Simulation summary

According to HSE, trigonal WO3 (tungstia) [P-3c1] has a total magnetic moment per atom of 0.00 μB/atom.

At the r²SCAN level, hexagonal CoS (cobaltous sulfide) [P63mc] shows a total magnetic moment per atom of 0.00 μB/atom.

At the r²SCAN level, hexagonal TiW3N6 [P63/mcm] shows a total magnetic moment per atom of 0.00 μB/atom.

At the r2SCAN+rVV10 level, cubic NaLa3GeTe3 [Pm-3m] shows a total magnetic moment per atom of 0.00 μB/atom.

According to r²SCAN, trigonal Ag2AuSn5P6 [P-3m1] has a total magnetic moment per atom of 0.00 μB/atom.

At the r2SCAN+rVV10 level, monoclinic Zn5(NH3)2(NO3)2(OH)8 [C2/m] shows a total magnetic moment per atom of 0.00 μB/atom.

At the r2SCAN+U+rVV10 level, monoclinic Ca5MnCl12 [C2/m] (remark: the magnetic order is undecided) shows a total magnetic moment per atom of 0.28 μB/atom.

According to HSE, trigonal YAlN2 [P3121] has a total magnetic moment per atom of 0.00 μB/atom.

According to r2SCAN+rVV10, rhombohedral AlSnSbTe [R3m] has a total magnetic moment per atom of 0.00 μB/atom.

According to r2SCAN+rVV10, TlI-type stannous sulfide has a total magnetic moment per atom of 0.00 μB/atom.

According to r²SCAN, rhombohedral CaSn2As2 [R-3m] has a total magnetic moment per atom of 0.00 μB/atom.

According to r²SCAN, monoclinic Sc6HfTa2C6N3 [C2/m] has a total magnetic moment per atom of 0.00 μB/atom.

According to HSE, tetragonal Cu2ZnTiTe4 [P-42m] has a total magnetic moment per atom of 0.00 μB/atom.

According to HSE06+D3, trigonal Ga2As2H2ICl [P3m1] has a total magnetic moment per atom of 0.00 μB/atom.

According to r2SCAN+rVV10, orthorhombic CdAsP [I212121] has a total magnetic moment per atom of 0.00 μB/atom.

According to r²SCAN, rhombohedral BaCaLa2O2F6 [R3m] has a total magnetic moment per atom of 0.00 μB/atom.

At the r2SCAN+U level, tetragonal NiPtO4 [I41md] shows a total magnetic moment per atom of 0.38 μB/atom.

At the r²SCAN level, cubic Li3Hg [Pm-3m] shows a total magnetic moment per atom of 0.00 μB/atom.

According to r2SCAN+rVV10, rhombohedral SnSe2 (stannic selenide) [R-3m] has a total magnetic moment per atom of 0.00 μB/atom.

At the r²SCAN level, trigonal K8LiTe [P3m1] shows a total magnetic moment per atom of 0.00 μB/atom.

At the r2SCAN+U level, monoclinic Lu2MoO6 [C2/c] shows a total magnetic moment per atom of 0.00 μB/atom.

According to vdW-DF-cx, trigonal CaYTe2 [P-3m1] has a total magnetic moment per atom of 0.00 μB/atom.

According to r²SCAN, orthorhombic Ag6SnBi [Pmm2] has a total magnetic moment per atom of 0.00 μB/atom.

At the r²SCAN level, tetragonal CaHfNi2BiSb [P-4m2] shows a total magnetic moment per atom of 0.00 μB/atom.